Task: estimate the DD-r2SCAN result for Ga_{In}–Ga_{In} in bixbyite indium(III) oxide (in its lowest form at each charge) (remark: the supercell may bias an open shell's anisotropy; not checked against measurements).
Answer: lowest principal value of the elastic dipole tensor for q = +1, EF = E_VBM (positive = expansive) -17.7 eV, middle eigenvalue of the elastic dipole tensor, charge state +1, EF at the valence band maximum (positive for lattice expansion) -15.2 eV and highest elastic dipole principal value for the defect with charge +1, Fermi level at the top of the valence band (expansion positive) -13.9 eV

Q: What does DFT (PBEsol) give for Ta on Nb's site next to a vacancy of Nb in Nb [Im-3m] (in the lowest form on its migration path) (remark: this method missed its lab check)?
A: The algebraically smallest eigenvalue of Pij, the elastic dipole tensor (positive if the crystal expands) is -8.8 eV, the intermediate eigenvalue of the elastic dipole tensor (positive for lattice expansion) is -8.6 eV and the P1 (elastic dipole principal values ordered P1 ≥ P2 ≥ P3, positive for dilatation of the crystal) is -8.4 eV.

Task: estimate the DFT (r2SCAN) result for C on Si's site next to vanadium (V, which isn't a vacancy) on Si's site in 4H-SiC [P63mc] (in its lowest form at each charge) (remark: not checked against measurements).
Answer: lowest principal value of the elastic dipole tensor for q = -1, EF = E_VBM (positive = expansive) -7.8 eV, middle eigenvalue of the elastic dipole tensor, charge state -1, EF at the valence band maximum (positive for lattice expansion) -6.1 eV and highest elastic dipole principal value for the defect with charge -1, Fermi level at the top of the valence band (expansion positive) -3.4 eV

Task: estimate the DFT (r2SCAN) result for N_{O}–Ga_{Si} in alpha-quartz silicon dioxide (in its lowest form at each charge) (remark: the supercell may bias an open shell's anisotropy; not checked against measurements).
Answer: lowest principal value of the elastic dipole tensor for q = -1, EF = E_VBM (positive = expansive) 1.0 eV, middle eigenvalue of the elastic dipole tensor, charge state -1, EF at the valence band maximum (positive for lattice expansion) 1.6 eV and highest elastic dipole principal value for the defect with charge -1, Fermi level at the top of the valence band (expansion positive) 5.8 eV

Task: estimate the hybrid DFT (HSE06) result for Ge_{i} in zinc-blende gallium(III) phosphide (in the lowest form on its migration path) (remark: a rival form or path lies close; not checked against measurements).
Answer: lowest eigenvalue of the elastic dipole tensor in charge state 0 (positive for lattice expansion) 6.4 eV, intermediate eigenvalue of the elastic dipole tensor in charge state 0 (positive for lattice expansion) 12.8 eV and elastic dipole tensor, max. principal value (q = 0, > 0 for expansion) 23.9 eV

Task: estimate the DFT (r2SCAN) result for Al_{Zn}–Al_{Zn} in zinc-blende ZnTe (in its lowest form at each charge) (remark: not checked against measurements).
Answer: lowest eigenvalue of the elastic dipole tensor in charge state 0 (positive for lattice expansion) -0.2 eV, intermediate eigenvalue of the elastic dipole tensor in charge state 0 (positive for lattice expansion) 2.9 eV and elastic dipole tensor, max. principal value (q = 0, > 0 for expansion) 5.3 eV

Task: estimate the hybrid DFT (HSE06) result for Zn_{Al}–Si_{Al} in wurtzite aluminum nitride [P63mc, hexagonal] (in its lowest form at each charge) (remark: not checked against measurements).
Answer: lowest principal value of the elastic dipole tensor for q = +1, EF = E_VBM (positive = expansive) -1.6 eV, middle eigenvalue of the elastic dipole tensor, charge state +1, EF at the valence band maximum (positive for lattice expansion) -0.8 eV and highest elastic dipole principal value for the defect with charge +1, Fermi level at the top of the valence band (expansion positive) 3.8 eV

Task: estimate the DFT (r2SCAN) result for Rh_{Ge} in argutite (germania) (in its lowest form at each charge) (remark: the supercell may bias an open shell's anisotropy; not checked against measurements).
Answer: lowest principal value of the elastic dipole tensor for q = +1, EF = E_VBM (positive = expansive) 4.0 eV, middle eigenvalue of the elastic dipole tensor, charge state +1, EF at the valence band maximum (positive for lattice expansion) 5.8 eV and highest elastic dipole principal value for the defect with charge +1, Fermi level at the top of the valence band (expansion positive) 10.1 eV

Q: What does DD-r2SCAN give for Mg on Ga's site next to S on O's site in beta-Ga2O3 [C2/m] (in its lowest form at each charge) (remark: not checked against measurements)?
A: The lowest principal value of the elastic dipole tensor for q = +3, EF = E_VBM (positive = expansive) is 11.9 eV, the middle eigenvalue of the elastic dipole tensor, charge state +3, EF at the valence band maximum (positive for lattice expansion) is 18.6 eV and the highest elastic dipole principal value for the defect with charge +3, Fermi level at the top of the valence band (expansion positive) is 35.9 eV.

Task: estimate the DD-r2SCAN result for Ge on Al's site next to Si on Al's site in α-Al2O3 [R-3c] (in its lowest form at each charge) (remark: not checked against measurements).
Answer: lowest principal value of the elastic dipole tensor for q = -2, EF = E_VBM (positive = expansive) 23.7 eV, middle eigenvalue of the elastic dipole tensor, charge state -2, EF at the valence band maximum (positive for lattice expansion) 49.4 eV and highest elastic dipole principal value for the defect with charge -2, Fermi level at the top of the valence band (expansion positive) 49.4 eV

Q: What does DFT (r2SCAN) give for Ti_{Hf}–Mg_{Hf} in monoclinic hafnia (in its lowest form at each charge) (remark: not checked against measurements)?
A: The lowest eigenvalue of the elastic dipole tensor in charge state 0 (positive for lattice expansion) is -12.5 eV, the intermediate eigenvalue of the elastic dipole tensor in charge state 0 (positive for lattice expansion) is -6.7 eV and the elastic dipole tensor, max. principal value (q = 0, > 0 for expansion) is -2.1 eV.

Q: What does DFT (r2SCAN) give for He_{i} in rhombohedral LAO (in the lowest form on its migration path) (remark: rough, as the host's stress is far from linear; depends on the cell's size; not checked against measurements)?
A: The lowest eigenvalue of the elastic dipole tensor in charge state 0 (positive for lattice expansion) is 2.2 eV, the intermediate eigenvalue of the elastic dipole tensor in charge state 0 (positive for lattice expansion) is 8.4 eV and the elastic dipole tensor, max. principal value (q = 0, > 0 for expansion) is 11.8 eV.

Q: What does DD-r2SCAN give for Si on B's site next to a vacancy of B in BN [F-43m] (in its lowest form at each charge) (remark: not checked against measurements)?
A: The lowest principal value of the elastic dipole tensor for q = -2, EF = E_VBM (positive = expansive) is 17.5 eV, the middle eigenvalue of the elastic dipole tensor, charge state -2, EF at the valence band maximum (positive for lattice expansion) is 24.5 eV and the highest elastic dipole principal value for the defect with charge -2, Fermi level at the top of the valence band (expansion positive) is 27.8 eV.

Task: estimate the DFT (r2SCAN) result for Si_{Y}–Ge_{Y} in bixbyite yttria (in its lowest form at each charge) (remark: not checked against measurements).
Answer: lowest principal value of the elastic dipole tensor for q = -2, EF = E_VBM (positive = expansive) -2.8 eV, middle eigenvalue of the elastic dipole tensor, charge state -2, EF at the valence band maximum (positive for lattice expansion) 0.7 eV and highest elastic dipole principal value for the defect with charge -2, Fermi level at the top of the valence band (expansion positive) 13.9 eV

Q: What does DD-r2SCAN give for O_{i}–Hf_{La} in A-type lanthana (in its lowest form at each charge) (remark: not checked against measurements)?
A: The lowest principal value of the elastic dipole tensor for q = +1, EF = E_VBM (positive = expansive) is -4.8 eV, the middle eigenvalue of the elastic dipole tensor, charge state +1, EF at the valence band maximum (positive for lattice expansion) is -2.0 eV and the highest elastic dipole principal value for the defect with charge +1, Fermi level at the top of the valence band (expansion positive) is 8.4 eV.

Q: What does hybrid DFT (HSE06) give for P_{Si}–B_{Si} in hafnon (hafnium orthosilicate) (in its lowest form at each charge) (remark: not checked against measurements)?
A: The lowest eigenvalue of the elastic dipole tensor in charge state 0 (positive for lattice expansion) is -20.2 eV, the intermediate eigenvalue of the elastic dipole tensor in charge state 0 (positive for lattice expansion) is -10.4 eV and the elastic dipole tensor, max. principal value (q = 0, > 0 for expansion) is -10.0 eV.

Q: What does DFT (r2SCAN) give for Zn_{Ga}–Mg_{Ga} in α-gallium(III) nitride (in its lowest form at each charge) (remark: not checked against measurements)?
A: The lowest principal value of the elastic dipole tensor for q = -1, EF = E_VBM (positive = expansive) is 0.3 eV, the middle eigenvalue of the elastic dipole tensor, charge state -1, EF at the valence band maximum (positive for lattice expansion) is 6.6 eV and the highest elastic dipole principal value for the defect with charge -1, Fermi level at the top of the valence band (expansion positive) is 8.8 eV.

Q: What does DFT (r2SCAN) give for Li_{i}–Cu_{Ga} in ZB gallium(III) arsenide (in its lowest form at each charge)?
A: The lowest eigenvalue of the elastic dipole tensor in charge state 0 (positive for lattice expansion) is -3.5 eV, the intermediate eigenvalue of the elastic dipole tensor in charge state 0 (positive for lattice expansion) is 2.4 eV and the elastic dipole tensor, max. principal value (q = 0, > 0 for expansion) is 2.6 eV.

Task: estimate the DD-r2SCAN result for In_{Zn}–Cl_{Se} in cubic zinc(II) selenide (in its lowest form at each charge) (remark: the pair may not be bound; not checked against measurements).
Answer: lowest principal value of the elastic dipole tensor for q = +2, EF = E_VBM (positive = expansive) 8.7 eV, middle eigenvalue of the elastic dipole tensor, charge state +2, EF at the valence band maximum (positive for lattice expansion) 9.6 eV and highest elastic dipole principal value for the defect with charge +2, Fermi level at the top of the valence band (expansion positive) 9.6 eV

Task: estimate the DD-r2SCAN result for Sr_{Hf}–La_{Zr} in HZO [Pc, monoclinic] (an ordered alloy, in its lowest form at each charge) (remark: the supercell may bias an open shell's anisotropy; not checked against measurements).
Answer: lowest eigenvalue of the elastic dipole tensor in charge state 0 (positive for lattice expansion) 28.3 eV, intermediate eigenvalue of the elastic dipole tensor in charge state 0 (positive for lattice expansion) 42.3 eV and elastic dipole tensor, max. principal value (q = 0, > 0 for expansion) 50.0 eV

Q: What does DD-r2SCAN give for Pd_{Zn} in wurtzite zinc(II) oxide (in its lowest form at each charge) (remark: not checked against measurements)?
A: The lowest principal value of the elastic dipole tensor for q = +1, EF = E_VBM (positive = expansive) is 5.7 eV, the middle eigenvalue of the elastic dipole tensor, charge state +1, EF at the valence band maximum (positive for lattice expansion) is 7.3 eV and the highest elastic dipole principal value for the defect with charge +1, Fermi level at the top of the valence band (expansion positive) is 7.3 eV.

Task: estimate the DD-r2SCAN result for O_{C}–Mg_{C} in diamond (carbon) (in its lowest form at each charge) (remark: the spin is unsure).
Answer: lowest eigenvalue of the elastic dipole tensor in charge state 0 (positive for lattice expansion) 25.0 eV, intermediate eigenvalue of the elastic dipole tensor in charge state 0 (positive for lattice expansion) 34.2 eV and elastic dipole tensor, max. principal value (q = 0, > 0 for expansion) 46.6 eV

Task: estimate the HSEsol result for Al_{Si}–Al_{Si} in sinoite (disilicon dinitride oxide) (in its lowest form at each charge) (remark: the supercell may bias an open shell's anisotropy; not checked against measurements).
Answer: lowest principal value of the elastic dipole tensor for q = +1, EF = E_VBM (positive = expansive) 4.8 eV, middle eigenvalue of the elastic dipole tensor, charge state +1, EF at the valence band maximum (positive for lattice expansion) 10.2 eV and highest elastic dipole principal value for the defect with charge +1, Fermi level at the top of the valence band (expansion positive) 13.7 eV

Q: What does DFT (r2SCAN) give for V_{Zn}–V_{S} in zinc-blende ZnS [F-43m, cubic] (in its lowest form at each charge) (remark: not checked against measurements)?
A: The lowest principal value of the elastic dipole tensor for q = -2, EF = E_VBM (positive = expansive) is -17.5 eV, the middle eigenvalue of the elastic dipole tensor, charge state -2, EF at the valence band maximum (positive for lattice expansion) is -17.5 eV and the highest elastic dipole principal value for the defect with charge -2, Fermi level at the top of the valence band (expansion positive) is -10.6 eV.